Computed values

We ran hybrid DFT (HSE06) on the (11-20) facet of LiSrP (lithium strontium phosphide) [P63/mmc] (10.9 Å film) and found that its calculated bandgap energy is 1.56 eV.